Calculated properties

With HSE06, we obtain for a neutral O interstitial in Au1 Sb2 Sn1 (I-42d) (32-atom cell) a density of states N(E) averaged over approximately EF ± 0.4 eV of 0.356 states/eV per atom.
With PBEsol, we obtain for Mg substituting for Ir (site 1 of 2) in FeIr3 (P4/mmm) (1 in 24) a density of states N(E) averaged over approximately EF ± 0.4 eV of 1.054 states/eV per atom, a total spin magnetic moment of the cell of 0.000 μB and a largest on-site spin moment of 2.328 μB.